{"compound": "monoclinic hafnia", "space_group": "P2_1/c, no. 14", "system": "O–Zr complex (O_i–Zr_Hf), spin-1/2 center with charge -1 and roughly C1 symmetry", "method": "HSE06", "remark": "this charge is never the stable one", "total spin-up minus spin-down population of the Hf atoms [electrons]": -0.04, "total spin-up minus spin-down population of the O atoms [electrons]": 1.04, "total spin-up minus spin-down population of the Zr atoms [electrons]": 0.00}